DFT results

Task: estimate the PET-MAD-S 1.6 (machine-learned potential) result for Sn3GePb10 (space group R3m).
Answer: lowest ω_opt(Γ) (< 0 if imaginary) 10.65 cm⁻¹

Task: estimate the PET-OMat-S (machine-learned potential) result for NaYCo4O8 (space group F-43m).
Answer: lowest ω_opt(Γ) (< 0 if imaginary) 163.3 cm⁻¹

Task: estimate the SevenNet-0 (machine-learned potential) result for Pb3Nb2O8 (space group R-3m).
Answer: lowest ω_opt(Γ) (< 0 if imaginary) -68.27 cm⁻¹

Q: What does MACE-MPA-0 (machine-learned potential) give for CuAgSb2O4 (space group P1)?
A: The lowest ω_opt(Γ) (< 0 if imaginary) is 41.15 cm⁻¹.

Task: estimate the GGA-PBEsol result for Cu3TeS3F (space group R3m).
Answer: lowest ω_opt(Γ) (< 0 if imaginary) 42.94 cm⁻¹

Q: What does SevenNet-0 (machine-learned potential) give for Cs2N3I (space group P4/mbm)?
A: The lowest ω_opt(Γ) (< 0 if imaginary) is 29.10 cm⁻¹.

Task: estimate the GGA-PBEsol result for Ba4CaO5 (space group I4/m).
Answer: lowest ω_opt(Γ) (< 0 if imaginary) -139.6 cm⁻¹, average ε∞ 4.279, isotropically averaged refractive index n(λ → ∞) 2.069 and birefringence (ne − no) 0.004

Task: estimate the MACE-MPA-0 (machine-learned potential) result for ScFeBC (space group P4/nmm).
Answer: lowest ω_opt(Γ) (< 0 if imaginary) 123.0 cm⁻¹